K2AuP [Cmcm], using the K2AgP cell parameters
functional: LDA
calculated energy gap: 0.80 eV

In2AlAsSb2 [I-4m2]
functional: PBEsol
remark: without LO-TO splitting
highest-frequency Γ mode without LO–TO splitting: 316 1/cm

hexagonal niobium diboride, pressure: 6 GPa
functional: LAK
average DOS within approximately ±0.2 eV of the Fermi level: 0.330 states/eV per atom
mean magnitude of the group velocity on the Fermi surface: 8.633 10⁵ m/s

niobium, +1.5% (001) biaxial strain
functional: PBEsol
theoretical density: 8.676 g cm⁻³
average nearest-neighbor distance ⟨d_NN⟩: 2.849 Å
minimum first-shell coordination distance d_min of Nb: 2.849 Å
d_max from Nb to its first coordination shell: 2.849 Å
strain along the (001) plane normal: -1.653 %
experiment: unstrained Nb (bc cubic, Im-3m): density 8.57 g/cm³ (293 K)

BaScGeH [P-6m2]
functional: PBEsol
bulk modulus B_0: 50 GPa

2H-tin disulfide, +0.8% (0001) biaxial strain
functional: PBE+D3(BJ)
average volume per atom: 22.7 A^3/atom

ZnSiN2 [P3m1], +2% biaxial strain in the (0001) plane
functional: PBEsol
hole effective mass m_h* harmonically averaged over directions: 0.575 m0
VRH shear modulus G: 90.25 GPa
polycrystalline Young's modulus (Hill): 228.9 GPa
stiffness matrix element C11: 287.6 GPa
stiffness matrix element C12: 107.7 GPa

rock-salt lutetium monosulfide, (001) plane strained biaxially by +1.5%, remaining dimensions unchanged
functional: r2SCAN
calculated energy gap: 0.00 eV